Calculated properties

DFT (LDA) predicts that a parallel bilayer of MoSi2N4 midway between AbBcBbA BcCaCcB and AbBcBbA CaAbAaC stacking (sites lettered from the bottom, anions in capitals, in an applied vertical field D/ε0, positive upward, atoms held fixed) (remark: not checked against measurements) has an energy relative to AbBcBbA BcCaCcB stacking at -2 V/nm of 8.65 meV per unit cell, an energy relative to AbBcBbA BcCaCcB stacking at -1 V/nm of 9.20 meV per unit cell, an energy relative to AbBcBbA BcCaCcB stacking at -0.4 V/nm of 9.52 meV per unit cell, an energy relative to AbBcBbA BcCaCcB stacking at 0 V/nm of 9.74 meV per unit cell, an energy relative to AbBcBbA BcCaCcB stacking at 0.4 V/nm of 9.95 meV per unit cell and an energy relative to AbBcBbA BcCaCcB stacking at 1 V/nm of 10.27 meV per unit cell.